At the ωB97M-V//r2SCAN+rVV10 level, the reaction N-H* + HfCpCl3 → N-Hf(C5H5)Cl2* + HCl (HfCpCl3 = trichloro(cyclopentadienyl)hafnium) on AlN(0001), with NH2 on three in four of the top Al atoms and NH3 on the rest (1.00 nm² cell) (remark: not checked against measurements; the adsorbed by-product has given its proton to another atom; the polar slab has an unscreened field) shows a ΔE_rxn (separated reactants → adsorbed products) of -0.05 eV and an energy of desorption of the volatile product of -0.10 eV.